Calculated properties

PBEsol run on ScHfCu4 [P4/mmm, no. 123] (remark: doubtful) finished: Drude plasma energy (along c) = 2.252 eV, resistivity times mean free path, ρλ (along c) = 54.02 10⁻¹⁶ Ω m²